PBEsol run on Mg6SSe2Te3 [Pm, monoclinic] finished: transverse sound velocity v_t of the polycrystalline aggregate = 1.971 km s⁻¹, θ_D from the mean sound velocity = 215.4 K
HSE06 run on Rh4Sn7Pb [P-43m, cubic] finished: transverse sound velocity v_t of the polycrystalline aggregate = 1.782 km s⁻¹, θ_D from the mean sound velocity = 215.7 K
PBEsol run on In6N2P2SbAs [P1] finished: transverse sound velocity v_t of the polycrystalline aggregate = 2.262 km s⁻¹, θ_D from the mean sound velocity = 264.5 K
r2SCAN run on SnGeSi2O8 [C2/m] finished: transverse sound velocity v_t of the polycrystalline aggregate = 5.335 km s⁻¹, θ_D from the mean sound velocity = 842.0 K
MACE-MPA-0 (machine-learned potential) run on Sc4HfZrIn2 [I4/mmm, tetragonal] finished: transverse sound velocity v_t of the polycrystalline aggregate = 2.606 km s⁻¹, θ_D from the mean sound velocity = 303.5 K
PBEsol run on Sn2HfSiO8 [Cmmm, orthorhombic] finished: transverse sound velocity v_t of the polycrystalline aggregate = 3.933 km s⁻¹, θ_D from the mean sound velocity = 585.7 K
PBEsol run on MoWO3 [R3c, rhombohedral] finished: transverse sound velocity v_t of the polycrystalline aggregate = 4.133 km s⁻¹, θ_D from the mean sound velocity = 626.5 K
PBEsol run on Ca2ZrSnN4 [P2/m] finished: transverse sound velocity v_t of the polycrystalline aggregate = 4.434 km s⁻¹, θ_D from the mean sound velocity = 620.8 K
rVV10 run on GaBr2I [C2/m, monoclinic] finished: transverse sound velocity v_t of the polycrystalline aggregate = 1.145 km s⁻¹, θ_D from the mean sound velocity = 118.3 K
PBEsol run on Bi4As2SeS3 [Cm] finished: transverse sound velocity v_t of the polycrystalline aggregate = 1.692 km s⁻¹, θ_D from the mean sound velocity = 190.8 K
PET-OMat-S (machine-learned potential) run on Cu3AgBr4 [P-43m, cubic] finished: transverse sound velocity v_t of the polycrystalline aggregate = 1.312 km s⁻¹, θ_D from the mean sound velocity = 151.2 K
PBEsol run on WPd2 [Immm, orthorhombic] finished: transverse sound velocity v_t of the polycrystalline aggregate = 2.851 km s⁻¹, θ_D from the mean sound velocity = 388.1 K
LDA run on CdAlInGeSbAs3 [P1] finished: transverse sound velocity v_t of the polycrystalline aggregate = 2.399 km s⁻¹, θ_D from the mean sound velocity = 269.0 K
PBEsol run on Al5Sb3Se3 [Pmm2, orthorhombic] finished: transverse sound velocity v_t of the polycrystalline aggregate = 2.160 km s⁻¹, θ_D from the mean sound velocity = 235.8 K
PBEsol run on Li2InGaSe2Te2 [C2, monoclinic] finished: transverse sound velocity v_t of the polycrystalline aggregate = 1.712 km s⁻¹, θ_D from the mean sound velocity = 189.1 K
PET-OMAD-S (machine-learned potential) run on Cu2In2TeS3 [C2, monoclinic] finished: transverse sound velocity v_t of the polycrystalline aggregate = 2.048 km s⁻¹, θ_D from the mean sound velocity = 241.9 K
PBEsol run on CsRbScInO4 [P2/m] finished: transverse sound velocity v_t of the polycrystalline aggregate = 2.915 km s⁻¹, θ_D from the mean sound velocity = 386.9 K
PBEsol run on Y2ScCuAg2O6 [C2, monoclinic] finished: transverse sound velocity v_t of the polycrystalline aggregate = 2.525 km s⁻¹, θ_D from the mean sound velocity = 344.5 K
HSE06 run on CrAu2Pd [P4/mmm] finished: transverse sound velocity v_t of the polycrystalline aggregate = 1.858 km s⁻¹, θ_D from the mean sound velocity = 244.7 K
PET-OMat-S (machine-learned potential) run on LiAgAl2TeSe3 [Cm, monoclinic] finished: transverse sound velocity v_t of the polycrystalline aggregate = 2.043 km s⁻¹, θ_D from the mean sound velocity = 230.3 K
PET-OMat-S (machine-learned potential) run on Ta4Nb2Mo5W [I4/mmm] finished: transverse sound velocity v_t of the polycrystalline aggregate = 2.145 km s⁻¹, θ_D from the mean sound velocity = 280.7 K
PBEsol run on Rb2HCl [P4/mmm, tetragonal] finished: transverse sound velocity v_t of the polycrystalline aggregate = 1.781 km s⁻¹, θ_D from the mean sound velocity = 185.4 K
PBEsol run on CrRh2 [Immm] (remark: not the ground state; doubtful) finished: transverse sound velocity v_t of the polycrystalline aggregate = 3.527 km s⁻¹, θ_D from the mean sound velocity = 500.9 K
r2SCAN run on TiGeO4 [I-4m2, tetragonal] finished: transverse sound velocity v_t of the polycrystalline aggregate = 4.123 km s⁻¹, θ_D from the mean sound velocity = 618.2 K